Computed values

r2SCAN gives Sr2Au3Al4Si (P-4m2) a spectral width of the hyperbolic regime of 0.00 eV and an average interband ε₂ between 800 and 2500 nm of 38.